According to HSE, the (0001) surface of NaNdSe2 (R-3m) (ending in half a plane of Na over Se, from the bulk band edges) (remark: 4f levels left out) has an EA of 1.46 eV.
According to r2SCAN with HSE06 band edges, C substituting for P in orthorhombic AsPSiZn (I212121) (in the growth regime where the defect forms most readily) has a defect formation energy at mid-gap of 1.68 eV.
According to r2SCAN+rVV10 with HSE06 band edges, Ni substituting for Mg in monoclinic Be2MgTe3 (Cc) (in the growth regime where the defect forms most readily) has a defect formation energy at mid-gap of 0.60 eV.
At the PBE0 level, a zirconium–oxygen divacancy in monoclinic O2Zr (P21/c) (remark: the host may rearrange around v_O–v_Zr(0); the host may rearrange around v_Zr(-2); v_Zr can rearrange into a lower defect) shows an association energy ((V_O-V_Zr)^{0} formed from V_O^{2+} + V_Zr^{2-}, energy cost of separating the pair) of 2.37 eV.
At the HSE level, a defect pair of Hf substituting for Al and Ga substituting for Al in AlN (remark: shallow levels aren't counted) shows a highest charge state in which the defect is stable of 1 e and a minimum stable charge of -1 e.
At the r²SCAN level, the (110) surface of Ta4FeP (P4/mcc) (ending in half a plane of Ta over Ta, FeP, Ta, 2 Ta and Ta) shows an electron work function of 3.82 eV.
According to r2SCAN+rVV10 with HSE06 band edges, a native Te interstitial in orthorhombic CdMgTe2 (Pmc21) (in the growth regime where the defect forms most readily) (remark: further charges may be stable) has a formation energy in the -2 charge state with the Fermi level at the valence band maximum of 6.10 eV.
According to r2SCAN+rVV10 with HSE06 band edges, a native O interstitial in orthorhombic O7STe2 (Pmn21) (remark: The perfect crystal gains by a distortion that a defect or a carrier set off in another calculation, so it is probably unstable at 0 K, and these numbers are for the undistorted form) has a no. of unpaired electrons for defect charge +2 of 2, a no. of unpaired electrons for defect charge +1 of 1, a no. of unpaired electrons for defect charge 0 of 0.00 and a no. of unpaired electrons for defect charge -2 of 0.00.
According to r2SCAN+U, a neutral O vacancy in orthorhombic O7SrV3 (Pmmn) (O-rich growth, Wyckoff site 2b at x = 0.25, y = 0.75, z = 0.11) has a ΔM_tot of 2 μ_B.
At the r2SCAN+U level, a disordered solid solution of Fe0.5Rh1.5O3 (R-3c) shows an energy of mixing of 17.6 meV per atom, a regular solution parameter Ω of 0.235 eV per shared site, a density of 7.28 g/cc and an excess volume over the linear Vegard interpolation between end members of 0.3 %.
According to r²SCAN, the tetragonal Ca5Mg4Rh4(110) surface (I4/m) (top layer a half-occupied layer of Ca, then Ca and Rh) has an out-of-plane displacement of outer calcium atoms (positive away from the slab centre) of -0.07 Å.
At the r²SCAN level, the monoclinic IrO4Y(10-1) surface (P21/c) (top layer 2 O, then O) shows an out-of-plane displacement of outer oxygen atoms (positive away from the slab centre) of -0.01 Å.
At the r²SCAN level, the orthorhombic CoFe3(101) surface (Immm) (top layer a half-occupied layer of Fe, then Fe and Co) shows a mean in-plane tensile surface stress of 2.5 N/m.
According to HSE, the tetragonal CdSe5Zn4(1110) surface (I-4m2) (top layer CdSe5Zn4, then CdSe5Zn4, from the bulk band edges) has an ionisation energy of 6.19 eV.
According to r2SCAN+rVV10 with HSE06 band edges, a Ba vacancy in tetragonal Ba2GeS10Sb4 (P42/mbc) (in the growth regime where the defect forms most readily) has a defect formation energy at mid-gap of 0.84 eV.
According to r²SCAN, Rb migration by the vacancy mechanism in RbCl (rock-salt, charge -1) has a single-hop diffusion barrier at the shortest hop distance of 4.68 Å of 0.64 eV.